Crystal	Symmetry	System	Method	Remark	Result
NaICl2	C2/c, No. 15	-	DFT (PBEsol)	without LO-TO splitting	ω_max(Γ) 263 cm^-1
MgZnCd2S3Se	Cm, No. 8	-	BEEF-vdW	-	electron band mass 0.16 m0
Al7Sn3	C2/m, No. 12	-	DFT (PBEsol)	-	mean distance d_avg of the 12 nearest atoms from the Al site 3.025 angstrom
O1-nickel dioxide	P-3m1, No. 164	-	HSE06+D3(BJ)	-	calculated E_g 2.35 eV
half-Heusler HfPdSn	F-43m	-2.4% biaxial strain in the (111) plane	HSE06 hybrid DFT	-	calculated E_g 0.47 eV
Ta2WRu	Fm-3m, No. 225	-	rSCAN	-	average volume per atom 16.2 Å^3/atom
HfTiSn	I4mm, No. 107	-	DFT (PBEsol)	-	ρ_0λ along c 15.51 10⁻¹⁶ Ω m²
L12 Pd3Sn	Pm-3m, No. 221	biaxial ε_∥ = +1%, (110) plane	DFT (PBEsol)	-	lowest zone-centre optic mode frequency (negative when imaginary) 108.7 cm^-1